Simulation summary

trigonal NaAlMo2O8 [P-3m1] by r²SCAN (remark: doubtful) → direction-averaged hole mass mh (harmonic mean) 2.438 m0